[HSE06 on r²SCAN geometries] amorphous InGaZnO4 quenched at 270 K/ps, O atom (bonded to 3 In and 1 Ga at 1.91 to 2.27 Å), pristine, quenched model 6 (remark: such values missed their lab check; a learned potential made the glass; the sign means little, as η is near 1): electric quadrupole coupling constant C_Q of the O-17 nucleus = -2.70 MHz